Computed values

Ta (space group Im3̄m), substitutional Os on the Ta site at the 1/2⟨111⟩ edge dislocation, Burgers vector b = 1/2⟨111⟩, ξ = ⟨112⟩, glide on (110), linear defect density of 1 per 8.0 Å by PBEsol => nearest-neighbor distance of Os in the bulk 2.78 Å, Löwdin charge of Os in the bulk 0.25 e